Computed values

compound; symmetry; case; functional; remark; result
Zn2CaSb2; P-3m1; (11-20)-oriented surface, 6.6 Å slab; PET-OMat-S (machine-learned potential); -; surface formation energy 0.4 J/m^2
Cd3Zn2S4Te; I-4m2; neutral zinc vacancy defect (Vac_Zn), 30-atom cell, chemical potentials of the pure elements; DFT (PBEsol); -; E_form 3.3 eV
Si5Ge3; P-43m; -; DFT (PBE); -; volume 22 Å3/atom
D019 Fe3Ge; P63/mmc; (0001) surface, 4.2 Å film; DFT-LDA; -; "density of states within about 0.2 eV of the Fermi energy 1.251 states/eV per atom; spin polarization near the Fermi level -7.62 %; largest single-site spin moment (m_max) 2.040 Bohr magnetons"
AlGaInP3; Cm; (010)-oriented surface, 6.0 Å slab; revPBE+D3(BJ); -; conduction band minimum below the vacuum level 4.8 eV
ilmenite-type zinc metagermanate; -; (11-20)-oriented surface, 5.0 Å slab; DFT (PBEsol); -; conduction band minimum below the vacuum level 5.0 eV
MgSnO2; P21/m; (010) surface, 7.1 Å film; HSE06@PBE; -; computed E_g (direct) 2.740 eV
TlCr2; I4/mmm; (100)-oriented surface, 6.1 Å slab; DFT (PBE); doubtful; density of states within about 0.2 eV of the Fermi energy 0.821 states/eV per atom
Al6In3CN8; P1; pair in the close arrangement; SevenNet-0+D3(BJ) (machine-learned potential); -; defect pairing energy (negative when pairing is favourable) -0.558 eV
NiSi; Pmmn; (001) surface, 14.0 Å film; DFT (PBE); -; density of states within about 0.2 eV of the Fermi energy 0.399 states/eV per atom
MoWC; P21212; neutral carbon vacancy defect (Vac_C) (next to 4 Mo and 2 W), 24-atom simulation cell; r2SCAN meta-GGA; -; "average nearest-neighbor outward relaxation at the defect site -0.052 Å; maximum host-atom displacement Δr_max 0.064 Å"
AlGa3As2Sb2; P3m1; -; DFT (PBE); -; formation enthalpy -0.2 eV per atom